First-principles data

surface step SiH3N(CH3)2* → SiH2N(CH3)2* + H* on the Ni termination of δ-Ni2Si(100) (cell axes b < a < c) covered beforehand with 3.8 N(CH3)2 per nm², slab cell with a surface area of 1.05 nm²
functional: rev-vdW-DF2
remark: the surface itself rearranges; the layer rearranges into a higher form than its reference, and a lower one may exist
Si–H distance in the transition state, breaking bond: 2.05 angstrom
magnitude of the imaginary frequency at the transition state in the rigid-slab approximation: 427 cm^-1
net Bader charge of the adsorbate at the transition state: -0.04 e
ZPE correction to the forward barrier: -0.06 eV

clean Si(001)-2×1, band of the bend of GeH bonded to three Si (2 modes per cell) at the reacting site after the step NH3(g) → NH2* + H* (at neighbouring atoms of two dimers in one row (bare Ge and bare Ge)), 2.4 nm² cell
functional: r2SCAN+rVV10
remark: the product may have lower forms
position of the band's lowest-lying mode in the harmonic approximation: 544 cm^-1
harmonic wave number of the uppermost mode in the band: 558 cm^-1

amorphous Ga2O3, O atom (of a hydroxyl; neighbours Ga at 1.85 Å (which has 5 O), Ga at 2.01 Å (6 O); H at 1.003 Å; 1.0 Å from the defect) at interstitial H (charge -1; as a hydroxyl; nearest metals Ga at 2.4 Å, Ga at 2.5 Å, Ga at 2.7 Å, Ga at 3.3 Å and Ga at 3.3 Å)
functional: LAK on r2SCAN geometries
remark: such values missed their lab check; a learned potential made the glass; metals trap two of the electrons; includes a lasting rearrangement of the glass; the sign means little, as η is near 1
¹⁷O quadrupole coupling constant (C_Q): 5.16 MHz
EFG tensor asymmetry: 0.99

rutile (titania), technetium on the titanium site, charge state +3
functional: r²SCAN
Bader charge of one Ti atom 3.6 Å from the defect center: 2.33 e
mean Bader charge on 3 O atoms at 4.6 Å from the defect centre: -1.14 e

beta-trisilicon tetranitride, hafnium–vacancy defect pair (Hf_Si–V_N), charge -2, spin 1/2, on the N site with 3 Si at a mean 1.74 Å, about Cs symmetry, nucleus: Si with 3 N at 1.80 to 1.82 Å, 2.62 Å from the atom with the most spin, mean of 2 alike
functional: DD-PBE0 on HSE06 geometries
∫(ρ↑ − ρ↓) dV over the atom's Voronoi cell: 0.099 electrons

4H-carborundum, boron–phosphorus defect pair (B_C–P_Si), 4H polytype, charge 0, C3v symmetry, atom: the defect's B, with 1 P and 3 Si as neighbours
functional: r²SCAN
Einstein frequency along the stiffest axis (all other atoms fixed): 820 cm^-1
Einstein wavenumber along the intermediate principal axis (all other atoms fixed): 793 cm^-1
lowest vibrational wavenumber from the single-atom partial Hessian (all other atoms frozen): 790 cm^-1

CH2CCHC(CH2)O surface species on a NiAl(100) slab with aluminum termination
functional: RPBE//rev-vdW-DF2
remark: the same calculation in rev-vdW-DF2 missed its lab check
E_form (ref. CH4(g), H2O(g), H2(g)): 4.94 eV

amorphous SiO2 surface with an OH density of 4.1 nm⁻², etch step (*O)2Si(OH)2 + H2O(g) → (*O)Si(OH)3 + *OH (H2O breaking the Si-O back bond), initial first coordination shell of one Si: four O neighbors at 1.60, 1.63, 1.64, 1.64 Å, in-plane cell area 1.45 nm²
functional: HSE06-D3(BJ)//r2SCAN+rVV10
remark: r2SCAN+rVV10 missed its lab check on barriers; a higher saddle may lie on the way; one patch of a glass that a learned potential made; one site of one small amorphous model; the surface is metastable, as it has a lower form
barrier height for the reverse reaction: 1.00 eV

Al2O3/Ge(001), Ge atom (bonded to 1 N at 1.92 Å and 3 Ge at 2.46 to 2.60 Å; bonded to the added N; 1.9 Å into the Ge from the interface) at a Ge dangling bond (backed by three Ge) with N in place of the Ge (charge 0; 1.2 Å into the Ge from the interface) in a stack
functional: r2SCAN ΔSCF on HSE06 geometries
remark: atoms' shifts narrowly missed their lab check; one small model of the interface
Ge 2p core-level shift relative to the mean binding energy inside defect-free Ge: 0.37 eV

the aqueous cleavage of the Sn-O bond of Sn(OH)-OSnOH (a cluster model of SnO) by H3PO4, 3 further explicit waters, etchant at 1 mol/L, a path on which the metal first binds the new group
functional: ωB97M-V/SMD//B3LYP-D4
remark: this method missed its lab check; no saddle was found, so a constrained structure stands in for it; includes the metal's uptake of water; the metal may hold too few waters; forms with a further bridge, which can be much lower, were left out
ΔG of TS2 vs. separated reactants (Sn–O cleavage, 25 °C): -94.7 kJ mol⁻¹

gas-phase oxidative addition Ir(acac)(cod) + CH3CH2I → Ir(C2H5)(acac)(cod)I, acac: acetylacetonate, cod: 1,5-cyclooctadiene
functional: ωB97M-V//ωB97X-D3(BJ)
remark: this method missed its lab check on activation energies; backside and radical paths weren't searched
enthalpy of activation at 298 K (singlet pathway, from separated reactants): 129.3 kJ mol⁻¹

cluster of 3 Mn atoms on Ti(0001), lowest-energy geometry found, no chemical reaction with the support
functional: r2SCAN+rVV10
remark: this method missed its lab check; rests on an intact structure that is metastable against reacting with the surface; the slab's magnetism may be an artefact; its magnetic state differs between methods
E_b = [n E_adatom/slab − E_cluster/slab − (n − 1) E_slab]/n: 0.13 eV
detachment energy of one atom to an isolated adatom: 0.24 eV
cohesive energy per atom of the adsorbed cluster, including its bonding to the surface, vs. free atoms (positive = bound): 3.21 eV

Rh(111) with a terrace Br density of 4.0 per nm², etch step *RhBr2 + *Br → RhBr3(g) (the Rh is an adatom, and takes Br from the terrace), 0.99 nm² slab cell
functional: RPBE//r2SCAN+rVV10
remark: not checked against measurements; a higher saddle may lie on the way; its electronic state is in doubt; r2SCAN+rVV10's magnetism here may be an artefact; the open-shell product is less sure; the saddle may be that of another motion
overall barrier including desorption (largest rise from any state to a later one): 2.73 eV

MoOBr* → MoBr* + O* on Si-terminated Mo3Si(110) with 8.9 O nm⁻² preadsorbed, slab cell with a surface area of 1.35 nm²
functional: rev-vdW-DF2
remark: the layer has a lower arrangement that the search missed; the layer rearranges into a higher form than its reference, and a lower one may exist
Mo–O distance in the transition state, breaking bond: 2.49 angstrom
magnitude of the imaginary frequency at the transition state in the rigid-slab approximation: 164 cm^-1
net Bader charge of the adsorbate at the transition state: -1.15 e
ZPE correction to the forward barrier: -0.03 eV

ferroelectric LiTaO3 (R3c), Gd on Ta's site
functional: HSE06
lowest stable defect charge state: -2 e

Si0.5Ge0.5(100)-p(2×2) (clean, asymmetric-dimer model), surface Si atom (bonded to Si and Ge, and to O of the adsorbate; 0.7 Å below the adsorbate-free surface's top heavy atom) beside adsorbed atomic O, adsorbed at an areal density of 0.82/nm²
functional: r2SCAN ΔSCF on r2SCAN+rVV10 geometries
remark: one random arrangement of the alloy; a bond of the surface opens
initial-state contribution to the Si 2p3/2 core-level shift relative to the substrate peak: 0.97 eV

bare rutile GeO2(110), reaction Ge* + TiCl4(g) → [1 Ti in Ge's place]* + GeCl4(g) at a top Ge atom (originally bonded to 5 O), 1.43 nm² cell
functional: rev-vdW-DF2//r2SCAN+rVV10
remark: not checked against measurements; sensitive to the slab's thickness
reaction energy of the conversion: -0.51 eV

SiH2I2* dissociation into SiH2I* and I* on the Si-terminated (112) surface of tetragonal WSi2 with 12.9 preadsorbed O atoms per nm², slab cell with a surface area of 1.24 nm²
functional: rev-vdW-DF2
remark: this method missed its lab check on clean surfaces' barriers; the surface itself rearranges; may include a further rebuilding of the surface; only an estimate, as no saddle converged
reverse activation barrier from the separately adsorbed products: 1.72 eV
TS energy vs. gas-phase reactant: 0.85 eV

amorphous InGaZnO4 quenched at 3 K/ps, O atom (neighbours Ga at 1.81 Å (which has 4 O), Ga at 1.94 Å (5 O), In at 2.29 Å (6 O), In at 2.29 Å (6 O)), sample 8, generated by quenching, no defect introduced, smeared by 1 eV, energy axis anchored to the peak position measured for ZnO
functional: LAK with a full core hole on r2SCAN geometries
remark: not checked against measurements; a learned potential made the glass
peak absorption cross section at the oxygen K edge (1st peak out of 2): 0.81 Mb
O K-edge XANES peak height (absolute cross section, 2nd of 2 peaks): 0.97 Mb

structurally distorted (100)-oriented cubic TaN with a bare surface, C atom (bonded to H and 2 C, and to Ta of the surface; C-C 1.45 to 1.46 Å, C-surface Ta 2.36 Å; one of 2 alike) of intact adsorbed CoCp2, adsorbed at an areal density of 0.65/nm²
functional: RPBE ΔSCF on r2SCAN+rVV10 geometries
remark: its lab check passed, but had no case like this; the thin slab distorts; the surface is metastable, as it has a lower form; partly dissociated, with a bond stretched by over 18%; the slab is probably too thin, so it may be 0.4 eV off
C 1s binding energy (referenced to the Fermi level, calibrated to one measured line): 284.06 eV

Ni3Si (trinickel silicide) (No. 221), phosphorus trapped by the nickel vacancy, P with 11 Ni and 1 Si neighbors, one Si leaving its site to form the antisite Si_Ni, incl. vacancy formation, μ_P from P2(g), μ_Ni from pure Ni
functional: r2SCAN+rVV10 on rescaled r2SCAN geometries
remark: not checked against measurements
heat of solution without zero-point correction: -0.74 eV
E_sol incl. r2SCAN ZPE: -0.73 eV

a-In–Ga–Zn–O with cation ratio In:Ga:Zn = 2:1:2, O atom (bonded to 2 In, 1 Ga and 1 Zn; 3.79 Å from the defect) at an O vacancy (charge 0; the missing O was bonded to 1 In, 1 Ga and 1 Zn; nearest metals Ga at 1.7 Å, Zn at 1.8 Å, Zn at 2.6 Å, In at 2.9 Å and Ga at 3.7 Å)
functional: r²SCAN
remark: such values missed their lab check; a learned potential made the glass
¹⁷O quadrupole coupling constant (C_Q): -2.92 MHz
EFG tensor asymmetry: 0.19

a-In–Ga–Zn–O with cation ratio In:Ga:Zn = 1:1:4, O atom (bonded to 4 Zn; 3.89 Å from the defect) at an O vacancy (charge +2; the missing O was bonded to 1 Ga and 2 Zn; nearest metals Zn at 2.1 Å, Zn at 2.3 Å, Ga at 2.9 Å, Zn at 3.1 Å and Zn at 3.2 Å)
functional: r²SCAN
remark: not checked against measurements; a learned potential made the glass; without the cell's charged background, about 0.2 eV higher per unit of positive charge; with the core hole its sign may differ
initial-state O 1s core-level shift (CLS) from the mean O binding energy in the defect-free film: -0.25 eV
defect-induced initial-state shift in the O 1s binding energy of the same atom: 0.14 eV

an extra F atom in amorphous W36Si14N50, mean over cells, without zero-point energy
functional: PBEsol on rescaled r2SCAN geometries
remark: not checked against measurements; a cell of the glass isn't fully settled; the settled glass's own saddles weren't calculated, which makes the barrier unsure; an unconverged hop may be higher; for H in metallic glasses such barriers are mostly above the measured ones; a learned potential made the glass
activation energy Q_p for permeation from gaseous F2 on a per-atom basis: -0.55 eV

(CH3)2NNH2 on CO-precovered Ir(111) (7.8 CO/nm²), slab cell with a surface area of 1.03 nm²
functional: rev-vdW-DF2
remark: the layer rearranges into a higher form than its reference, and a lower one may exist
shortest N-Ir distance (adsorbate N, surface Ir): 2.14 angstrom
C-N bond length of the adsorbed species: 1.48 angstrom
r(N–N) within the adsorbate: 1.49 angstrom

uncovered Ru(0001) substrate, one impact of a neutral 75 eV Ar atom, 0° off normal, aimed 0.1 Å from the uppermost Ru, initial line of flight 0.10 Å from top Ru and 1.48 Å from Ru at depth 2.0 Å, T_sub = 0 K
functional: r2SCAN molecular dynamics
remark: not checked against measurements; not converged with the k-mesh; one trajectory, not a mean
number of original slab bonds still broken between the remaining atoms after relaxation: 16
number of new slab bonds among the atoms that stay, after relaxing: 10

sapphire (aluminium oxide), fluorine–yttrium defect pair (F_O–Y_Al), ground-state configuration in each charge state
functional: r²SCAN
remark: not checked against measurements
V_rel (q = -1, E_F = VBM): 18.6 Å^3
charge-state -1 relaxation volume, Fermi level pinned to the conduction band edge: 10.7 Å^3
change in formation energy per unit tensile biaxial strain in the (001) plane for charge state -1 with the Fermi level at the valence band maximum: -726 meV/%
strain derivative of the defect formation energy for uniaxial stress along [100] (tensile strain positive), charge state -1, E_F at the VBM, minimum over defect orientations: -296 meV/%
maximum strain derivative of the defect formation energy over orientations, uniaxial tension along [100], charge state -1, Fermi level at the VBM: -190 meV/%

CoSi2 (cobalt disilicide) (No. 225), unsupported 1.13-nm-thick nanosheet with (110) faces, made, 6 atomic planes, ordered array of 5 H adatoms per nm² on the upper surface, at 300 K, current flow in the [1-10] direction
functional: r²SCAN
remark: not checked against measurements
ballistic conductance per unit width G/W: 9.85 G₀/nm
G_ballistic/A: 0.677 ×10¹⁵ S/m²
ballistic conductance per area normalized to the bulk value: 0.848
ratio of electrical conductivity to that of the bulk for a common constant relaxation time: 0.621
ballistic conductance normalized to the clean-film value in the same crystallographic direction: 1.04

bare TiN(100), surface Ti atom (bonded to H and 5 N, and to B of the adsorbate; 0.1 Å below the adsorbate-free surface's top heavy atom; one of 2 alike) beside intact adsorbed BH3, coverage 0.86 per nm²
functional: PBEsol ΔSCF on r2SCAN+rVV10 geometries
remark: its lab check passed, but had no case like this; its calibration, in a metal, may not carry over
Ti 2p3/2 binding energy (referenced to the Fermi level, calibrated to one measured line): 454.82 eV

the reaction Si3H8* → SiH3SiH2SiH2* + H* on Ru/Si-terminated CsCl-type RuSi(110) precovered with 6.2 CO per nm², 0.97 nm² cell
functional: harmonic transition-state theory on r2SCAN+rVV10//rev-vdW-DF2
remark: the same calculation in rev-vdW-DF2 missed its lab check on clean surfaces' barriers
300 °C reverse rate constant per site at unit coverages, log10(k/s⁻¹): 3.4
log10 of the reactive sticking coefficient at 300 °C, neglecting site blocking by the layer: 0.0

a-Al2O3/a-In3GaZn2O8 stack, Al atom (bonded to 4 O at 1.71 to 1.84 Å; 2.7 Å from the defect's centre; 0.2 Å into the amorphous In3GaZn2O8 from the interface) at an O vacancy (charge +2; 1.2 Å into the amorphous Al2O3 from the interface) in a stack
functional: PBEsol ΔSCF on HSE06 geometries
remark: atoms' shifts narrowly missed their lab check; one small model of the interface; includes a wider rearrangement of the stack; the frozen core made Al's shifts 12% off in test molecules
Al 2p BE shift vs. the same atom without the defect: 0.43 eV
Al 2p ΔBE, initial-state part (with defect minus without, same atom): 0.50 eV
final-state (screening) contribution to the Al 2p binding energy shift relative to the same atom in the defect-free structure: -0.07 eV

reaction AlH(CH3)2* → AlH(CH3)* + CH3* on Al/Sc-terminated Al3Sc(111) precovered with 2.5 Me-amd per nm², 2.03 nm² cell, Me-amd: N,N'-dimethylacetamidinate
functional: r2SCAN+rVV10//rev-vdW-DF2
remark: the same calculation in rev-vdW-DF2 missed its lab check on clean surfaces' barriers; the barrier may be too high, as the path starts above the reactants' lowest state; the surface itself rearranges; the layer rearranges into a higher form than its reference, and a lower one may exist
reaction barrier measured from the adsorbed reactant: 1.12 eV
reverse activation barrier from the separately adsorbed products: 0.84 eV
TS energy vs. gas-phase reactant: -0.78 eV